Computed values

According to RPBE, Ti on Co's site at the basal ⟨a⟩ edge dislocation in Co (P63/mmc) (1/3⟨11-20⟩(0001) slip system, line direction ξ = ⟨1-100⟩, 1 defect per 8.7 Å of line length) has a Ti nearest-neighbour distance at the dislocation core of 2.5 Å, a Loewdin partial charge of the titanium atom at the dislocation core of 0.15 e, a Hirshfeld magnetic moment of Ti at the dislocation core of 0.73 Bohr magnetons, a distance from the dislocation core center to the most stable site of 3.1 Å and an excess Voronoi volume of the lowest-energy site, evaluated in the undecorated dislocation core of 6.3 %.